formula; symmetry; system; theory; E_surf [J m-2]
CaPdAs2; Cmcm; (001) surface, 6.9 Å film; DFT-r2SCAN; 0.55